[PBEsol+DMFT] Hf6VAs2 in P-62m: largest lasting moment of a d shell in the paramagnet = 0.244 μB, largest instantaneous moment of a d shell = 1.878 μB, mass enhancement of the quasiparticles = 1.061